When Co8H (space group P-3m1, no. 164) is calculated with r²SCAN, the magnetic moment is 1.59 μB/atom.